Within RPBE-D3(0) on r2SCAN+rVV10 geometries, one Ne atom on defective freestanding ML h-BN (single V_N) (transition state for passage through the defect, whose two faces differ after relaxation, one taken as the upper) is found to have a M_tot (spin) of 1 Bohr magnetons. Within DFT-HSE06, interstitial H near the interface of SiO2 on Si0.75Ge0.25(110) strained to Si (0.1 Å into the Si0.75Ge0.25 from interface 2, bonded to 1 O at charge +1, bonded to 1 Si at charge -1) (remark: one site in one model) is found to have a net spin magnetic moment in charge state 0 of 1 Bohr magnetons, a shortest interatomic distance from the H atom to a bonded neighbour, Si, charge state 0 of 1.499 Å, an IAO atomic charge of H for the defect in charge state 0 of -0.14 e and a maximum Hirshfeld spin moment on a single atom (Si), charge state 0 of 0.34 Bohr magnetons. Zn at the Sn site of monolayer SnSe in its puckered, phosphorene-type phase (free-standing) was studied in DFT-HSE06 (remark: such sites, shapes and spins missed their lab check), where its net spin polarization N_↑ − N_↓ in the +2 charge state equals 0.0 Bohr magnetons, its separation between the Zn atom and its closest neighbour, Se, for q = +2 equals 2.49 Å, its Bader partial charge on the Zn atom, cell charge +2 equals 0.84 e, its net spin polarization N_↑ − N_↓ in the 0 charge state equals 0.0 Bohr magnetons, its separation between the Zn atom and its closest neighbour, Se, for q = 0 equals 2.38 Å and its Bader partial charge on the Zn atom, cell charge 0 equals 0.80 e. Hf substitutional at the S site of freestanding single-layer 2H-MoS₂ was studied in DFT-HSE06 (remark: such sites, shapes and spins missed their lab check), where its net spin polarization N_↑ − N_↓ in the -1 charge state equals 1 Bohr magnetons, its separation between the Hf atom and its closest neighbour, S, for q = -1 equals 2.57 Å and its Bader partial charge on the Hf atom, cell charge -1 equals 1.46 e. Within DFT-HSE06, a regular Si-Si bond near the interface of SiO2 on Si0.5Ge0.5(001) strained to Si (1.6 Å into the Si0.5Ge0.5 from interface 1, at a site bonded to 1 Ge + 1 O + 2 Si) (remark: one site in one model) is found to have a net spin magnetic moment in charge state 0 of 0.00 Bohr magnetons and a shortest Si···Si separation across the vacancy, charge state 0 of 2.33 Å. a single W atom adsorbed on a free-standing 2H-WSe₂ monolayer at +2% biaxial strain was studied in DFT-HSE06 (remark: the same atoms are lower as another defect; such sites, shapes and spins missed their lab check), where its net spin polarization N_↑ − N_↓ in the +1 charge state equals 1 Bohr magnetons, its net spin polarization N_↑ − N_↓ in the 0 charge state equals 0.0 Bohr magnetons, its net spin polarization N_↑ − N_↓ in the -1 charge state equals 1 Bohr magnetons and its net spin polarization N_↑ − N_↓ in the -2 charge state equals 0.0 Bohr magnetons. H interstitial close to the Ge(001)/GeO₂ interface (z = 3.7 Å into a-GeO₂ (z = 0 at interface 1), nearest bonded atoms 1 O at q = +1 and 1 O at q = -1) was studied in DFT-HSE06 (remark: one site in one model; the H stays a proton, with its electrons on the stack's own atoms), where its net spin magnetic moment in charge state 0 equals 1 Bohr magnetons, its shortest interatomic distance from the H atom to a bonded neighbour, O, charge state 0 equals 0.976 Å, its IAO atomic charge of H for the defect in charge state 0 equals 0.39 e and its maximum Hirshfeld spin moment on a single atom (Ge), charge state 0 equals 0.49 Bohr magnetons. Within DFT-HSE06, V_O–H complex near the a-HfO₂/a-InGaZn₄O₇ interface (z = 5.4 Å into amorphous HfO₂, with z = 0 at interface 1) (remark: one site in one model) is found to have a net spin magnetic moment in charge state +1 of 0.00 Bohr magnetons, a shortest interatomic distance from the H atom to a bonded neighbour, Hf, charge state +1 of 2.115 Å and an IAO atomic charge of H for the defect in charge state +1 of -0.35 e. H interstitial close to the Si(001)/Si₃N₄ interface (1.0 Å on the Si side of interface 1, coordinated by 1 N at charge +1 and by 1 Si at charge -1) was studied in DFT-HSE06 (remark: one site in one model), where its net spin magnetic moment in charge state -1 equals 0.00 Bohr magnetons, its shortest interatomic distance from the H atom to a bonded neighbour, Si, charge state -1 equals 1.482 Å and its IAO atomic charge of H for the defect in charge state -1 equals -0.14 e. Within DFT-HSE06, Ir on Pt's site beside a vacancy of Se in free-standing monolayer 1T-PtSe2 (remark: may be a broken-symmetry spin state; such sites, shapes and spins missed their lab check) is found to have a net spin polarization N_↑ − N_↓ in the -1 charge state of 0.0 Bohr magnetons. a Ga vacancy near the interface of Al2O3 on GaN(0001) (6.1 Å into GaN from interface 1, Ga-polarity (0001) face of GaN touching Al₂O₃, 4 bonds to N) was studied in DFT-HSE06 (remark: one site in one model; the defect moves or rebonds away from this site), where its net spin magnetic moment in charge state +4 equals 1 Bohr magnetons, its shortest N···N separation across the vacancy, charge state +4 equals 1.42 Å and its maximum Hirshfeld spin moment on a single atom (N), charge state +4 equals 0.41 Bohr magnetons. Within DFT-HSE06, a Si dangling bond (backed by one Ge, one O and one Si) with P in place of the Si near the interface of HfO2/SiO2 on Si0.5Ge0.5(001) strained to Si (0.6 Å into the Si₀.₅Ge₀.₅ from interface 1, its upper (001) face against SiO₂) (remark: one site in one model) is found to have a net spin magnetic moment in charge state 0 of 0.00 Bohr magnetons, a shortest interatomic distance from the P atom to a bonded neighbour, O, charge state 0 of 1.661 Å and an IAO atomic charge of P for the defect in charge state 0 of 0.36 e. Br_Se defect in a free-standing 1T-HfSe₂ monolayer was studied in DFT-HSE06 (remark: such sites, shapes and spins missed their lab check), where its net spin polarization N_↑ − N_↓ in the +1 charge state equals 0.0 Bohr magnetons, its separation between the Br atom and its closest neighbour, Hf, for q = +1 equals 2.86 Å and its Bader partial charge on the Br atom, cell charge +1 equals -0.68 e. Within DFT-HSE06, W_Ga-F complex near the a-Al₂O₃/a-InGaZnO₄ interface (z = 2.4 Å into amorphous InGaZnO₄, with z = 0 at interface 1) (remark: one site in one model) is found to have a net spin magnetic moment in charge state +2 of 0.00 Bohr magnetons. Within DFT-HSE06, tellurium-doped penta-PdSe₂ monolayer, tellurium on the selenium site, free-standing (remark: such sites, shapes and spins missed their lab check) is found to have a net spin polarization N_↑ − N_↓ in the 0 charge state of 0.0 Bohr magnetons, a separation between the Te atom and its closest neighbour, Se, for q = 0 of 2.54 Å and a Bader partial charge on the Te atom, cell charge 0 of 0.33 e. a Si dangling bond (backed by three Si) near the interface of HfO2/SiO2 on Si(001) (model 2) (d = 0.6 Å into Si, interface 4: lower Si(001)/SiO₂) was studied in DFT-HSE06 (remark: one site in one model), where its net spin magnetic moment in charge state +1 equals 0.00 Bohr magnetons, its Si–Si bond length, the shortest bond of the Si atom, in charge state +1 equals 2.299 Å and its IAO atomic charge of Si for the defect in charge state +1 equals 0.24 e.